Task: estimate the r2SCAN result for CsCl-type CoBe.
Answer: maximum local moment m_max 0.51 μ_B, μ_0M_s 0.31 T, magnitude of the spin polarization at the Fermi level 64 % and lowest energy among non-FM spin configurations, referenced to FM 13 meV per magnetic atom

Task: estimate the r²SCAN+U result for Ba8Cu4(AsO4)7(PO4) [#6].
Answer: maximum local moment m_max 0.71 μ_B, μ_0M_s 0.00 T and lowest energy among non-FM spin configurations, referenced to FM -10 meV per magnetic atom

Q: What does r2SCAN give for Cs2CoO4 [#62]?
A: The maximum local moment m_max is 1.55 μ_B, the μ_0M_s is 0.00 T and the lowest energy among non-FM spin configurations, referenced to FM is -6.8 meV per magnetic atom.

Task: estimate the r2SCAN result for Sc2Fe3Ir [#166].
Answer: maximum local moment m_max 2.76 μ_B, μ_0M_s 0.84 T, magnitude of the spin polarization at the Fermi level 29 % and lowest energy among non-FM spin configurations, referenced to FM 174 meV per magnetic atom

Q: What does HSEsol give for AgTi3Se6 [P-31m] (remark: the magnetic order is undecided)?
A: The maximum local moment m_max is 0.13 μ_B, the μ_0M_s is 0.00 T and the lowest energy among non-FM spin configurations, referenced to FM is -1 meV per magnetic atom.

Task: estimate the r2SCAN result for Co3CuAl4 [#229] (remark: the magnetic order is undecided).
Answer: maximum local moment m_max 0.79 μ_B, μ_0M_s 0.25 T, magnitude of the spin polarization at the Fermi level 16 % and lowest energy among non-FM spin configurations, referenced to FM 0.0 meV per magnetic atom

Task: estimate the r2SCAN result for FeRuSi2 [#4].
Answer: maximum local moment m_max 2.03 μ_B, μ_0M_s 0.00 T, magnitude of the spin polarization at the Fermi level 0.00 % and lowest energy among non-FM spin configurations, referenced to FM -7 meV per magnetic atom

Q: What does r²SCAN+U give for LaBe3CoAlO7 [#159]?
A: The maximum local moment m_max is 2.62 μ_B, the μ_0M_s is 0.00 T and the lowest energy among non-FM spin configurations, referenced to FM is -1 meV per magnetic atom.

Q: What does r2SCAN give for LiBaThZnSi2 [#156] (remark: the magnetic order is undecided)?
A: The maximum local moment m_max is 0.08 μ_B, the μ_0M_s is 0.05 T and the magnitude of the spin polarization at the Fermi level is 16 %.

Q: What does r2SCAN give for KAg3GaTa3O12 [P21/m]?
A: The maximum local moment m_max is 0.40 μ_B, the μ_0M_s is 0.10 T, the magnitude of the spin polarization at the Fermi level is 100 % and the lowest energy among non-FM spin configurations, referenced to FM is 5 meV per magnetic atom.

Task: estimate the r2SCAN result for MgZnVO4 [Imma].
Answer: maximum local moment m_max 0.76 μ_B, μ_0M_s 0.00 T and lowest energy among non-FM spin configurations, referenced to FM -18 meV per magnetic atom

Q: What does r2SCAN give for Gd2ZrO5 [#63]?
A: The maximum local moment m_max is 6.83 μ_B, the μ_0M_s is 0.00 T and the lowest energy among non-FM spin configurations, referenced to FM is -4 meV per magnetic atom.

Q: What does r2SCAN give for Fe4CoSb4 [#87]?
A: The maximum local moment m_max is 2.74 μ_B, the μ_0M_s is 0.81 T, the magnitude of the spin polarization at the Fermi level is 6 % and the lowest energy among non-FM spin configurations, referenced to FM is 17 meV per magnetic atom.

Q: What does r²SCAN+rVV10 give for SrCuF4 [#62]?
A: The maximum local moment m_max is 0.75 μ_B, the μ_0M_s is 0.00 T and the lowest energy among non-FM spin configurations, referenced to FM is -5 meV per magnetic atom.

Q: What does r2SCAN give for UCo15Ga16 [#225] (remark: the magnetic order is undecided)?
A: The maximum local moment m_max is 1.63 μ_B, the μ_0M_s is 0.26 T and the magnitude of the spin polarization at the Fermi level is 28 %.

Task: estimate the r²SCAN+rVV10 result for NbSe2 [#190] (remark: the magnetic order is undecided).
Answer: maximum local moment m_max 0.55 μ_B, μ_0M_s 0.15 T, magnitude of the spin polarization at the Fermi level 68 % and lowest energy among non-FM spin configurations, referenced to FM 0.0 meV per magnetic atom